DFT results

The (0 1 0) facet of BiPtTe (Pca2₁, orthorhombic) was studied in BEEF-vdW, on RPBE's structures, where its ΔE_ads of H* (DFT, BEEF-vdW) equals 0.21 eV, its ΔE_CO* (BEEF-vdW) equals -0.42 eV and its BEEF-vdW adsorption energy of H relative to that of CO equals 0.63 eV.
The (01-18) facet of U₄CN₃ (R-3m, rhombohedral) (slab: large) was studied in BEEF-vdW, on RPBE's structures, where its ΔE_ads of H* (DFT, BEEF-vdW) equals -0.25 eV.
Within BEEF-vdW, on RPBE's structures, the (0 0 1) facet of NbGeAs (P4/nmm, tetragonal) (slab: large) is found to have a ΔE_ads of H* (DFT, BEEF-vdW) of 0.07 eV.
Within BEEF-vdW, on RPBE's structures, the (0 1 0) facet of Ti₂BN (Cmcm, orthorhombic) (slab: large) is found to have a ΔE_ads of H* (DFT, BEEF-vdW) of -0.57 eV.
Within BEEF-vdW, on RPBE's structures, the (0 1 1) facet of MnP-type platinum monogermanide (Pnma, orthorhombic) (slab: large) is found to have a ΔE_ads of H* (DFT, BEEF-vdW) of 0.01 eV, a ΔE_CO* (BEEF-vdW) of -0.47 eV and a BEEF-vdW adsorption energy of H relative to that of CO of 0.48 eV.
Within BEEF-vdW, on RPBE's structures, the (301) surface of PtCu8 (I4/mmm) (slab: large) is found to have a ΔE_ads of H* (DFT, BEEF-vdW) of -0.15 eV, a ΔE_ads of S* (DFT, BEEF-vdW) of -1.10 eV and a difference in adsorption energies ΔE_ads(H) − ΔE_ads(S) at the BEEF-vdW level of 0.95 eV.
The (0001) surface of MgPd2Ga (P63/mmc) was studied in BEEF-vdW, on RPBE's structures, where its ΔE_ads of H* (DFT, BEEF-vdW) equals -0.25 eV, its ΔE_CO* (BEEF-vdW) equals -0.68 eV and its BEEF-vdW adsorption energy of H relative to that of CO equals 0.42 eV.
Within BEEF-vdW, on RPBE's structures, the (10-12) facet of Zr₂TiC₃ (P-3m1, trigonal) is found to have a ΔE_ads of H* (DFT, BEEF-vdW) of -0.61 eV, a ΔE_OH* (BEEF-vdW) of -0.27 eV and a BEEF-vdW adsorption energy of H relative to that of OH of -0.34 eV.
Within BEEF-vdW, on RPBE's structures, the (10-11) surface of Ir3PtSn4 (R3) is found to have a ΔE_ads of H* (DFT, BEEF-vdW) of -0.37 eV, a ΔE_ads of S* (DFT, BEEF-vdW) of -0.85 eV and a difference in adsorption energies ΔE_ads(H) − ΔE_ads(S) at the BEEF-vdW level of 0.48 eV.
Within BEEF-vdW, on RPBE's structures, the (1 0 0) facet of Pt₆Al₃Ge₂Si (P2₁, monoclinic) (slab: large) is found to have a ΔE_ads of H* (DFT, BEEF-vdW) of -0.10 eV, a ΔE_CO* (BEEF-vdW) of -0.31 eV and a BEEF-vdW adsorption energy of H relative to that of CO of 0.22 eV.
The (0001) facet of Mg₆Zr₂C (R-3m, rhombohedral) was studied in BEEF-vdW, on RPBE's structures, where its ΔE_ads of H* (DFT, BEEF-vdW) equals -0.04 eV, its ΔE_ads of N* (DFT, BEEF-vdW) equals -0.70 eV and its difference in adsorption energies ΔE_ads(H) − ΔE_ads(N) at the BEEF-vdW level equals 0.66 eV.
The (0 0 1) facet of Nb₄Si₃P₅ (P-42m, tetragonal) (slab: large) was studied in BEEF-vdW, on RPBE's structures, where its ΔE_ads of H* (DFT, BEEF-vdW) equals -0.28 eV.
The (0 0 1) facet of YInAs (P4/nmm, tetragonal) (slab: large) was studied in BEEF-vdW, on RPBE's structures, where its ΔE_ads of H* (DFT, BEEF-vdW) equals 0.57 eV, its ΔE_CO* (BEEF-vdW) equals -0.54 eV and its BEEF-vdW adsorption energy of H relative to that of CO equals 1.10 eV.
The (0 0 1) facet of Nb₂SiP₃ (P-4m2, tetragonal) (slab: large) was studied in BEEF-vdW, on RPBE's structures, where its ΔE_ads of H* (DFT, BEEF-vdW) equals -0.23 eV.
The (114) surface of MgPd2Pb (I4/mmm) (slab: large) was studied in BEEF-vdW, on RPBE's structures, where its ΔE_ads of H* (DFT, BEEF-vdW) equals -0.10 eV, its ΔE_CO* (BEEF-vdW) equals -0.74 eV and its BEEF-vdW adsorption energy of H relative to that of CO equals 0.64 eV.
Within BEEF-vdW, on RPBE's structures, the (0 0 1) facet of Ti₄Ta₃GaAlC₆ (P2/m, monoclinic) (slab: large) is found to have a ΔE_ads of H* (DFT, BEEF-vdW) of -0.31 eV, a ΔE_ads of N* (DFT, BEEF-vdW) of -1.35 eV and a difference in adsorption energies ΔE_ads(H) − ΔE_ads(N) at the BEEF-vdW level of 1.05 eV.
The (10-10) facet of Ti₂PN (P6₃/mmc, hexagonal) (slab: large) was studied in BEEF-vdW, on RPBE's structures, where its ΔE_ads of H* (DFT, BEEF-vdW) equals -0.21 eV.
The (1 0 0) facet of Ir₃AuSn₄ (P2₁/c, monoclinic) (slab: large) was studied in BEEF-vdW, on RPBE's structures, where its ΔE_ads of H* (DFT, BEEF-vdW) equals 0.05 eV, its ΔE_ads of S* (DFT, BEEF-vdW) equals -0.44 eV and its difference in adsorption energies ΔE_ads(H) − ΔE_ads(S) at the BEEF-vdW level equals 0.49 eV.
The (0 0 1) facet of Ta₂Al₂GeSi (Amm2, orthorhombic) (slab: large) was studied in BEEF-vdW, on RPBE's structures, where its ΔE_ads of H* (DFT, BEEF-vdW) equals -0.03 eV, its ΔE_ads of N* (DFT, BEEF-vdW) equals -0.37 eV and its difference in adsorption energies ΔE_ads(H) − ΔE_ads(N) at the BEEF-vdW level equals 0.34 eV.
The (01-12) facet of ScTa₂C₃ (P-3m1, trigonal) (slab: large) was studied in BEEF-vdW, on RPBE's structures, where its ΔE_ads of H* (DFT, BEEF-vdW) equals -0.48 eV.
The (1 1 1) facet of Co₃Ga₇ (Im-3m, cubic) was studied in BEEF-vdW, on RPBE's structures, where its ΔE_ads of H* (DFT, BEEF-vdW) equals -0.19 eV, its ΔE_ads of S* (DFT, BEEF-vdW) equals -1.45 eV and its difference in adsorption energies ΔE_ads(H) − ΔE_ads(S) at the BEEF-vdW level equals 1.25 eV.
Within BEEF-vdW, on RPBE's structures, the (001) surface of YPd5As (P4/mmm) (slab: large) is found to have a ΔE_ads of H* (DFT, BEEF-vdW) of -0.26 eV, a ΔE_ads of O* (DFT, BEEF-vdW) of 1.28 eV and a difference in adsorption energies ΔE_ads(H) − ΔE_ads(O) at the BEEF-vdW level of -1.54 eV.